LAK on r2SCAN geometries gives an In atom (bonded to 5 O; 2.88 Å from the defect) at an O vacancy (charge +2; the missing O was bonded to 3 In; nearest metals In at 2.4 Å, In at 2.6 Å, In at 2.9 Å, Zn at 3.1 Å and In at 4.0 Å) in a-InGaZnO4 at a low density of 4.75 g/cm³ (remark: such values missed their lab check, which had only other elements; a learned potential made the glass) an indium-115 quadrupolar coupling C_Q of 406 MHz.
r2SCAN with semicore states predicts that an In atom (bonded to 5 O at 2.05 to 2.34 Å) in amorphous InGaZnO_x (In/Ga/Zn molar ratio 4/1/1) (non-defective cell, melt-quench realization 3) (remark: such values missed their lab check, which had only other elements; a learned potential made the glass) has an indium-115 quadrupolar coupling C_Q of 266 MHz.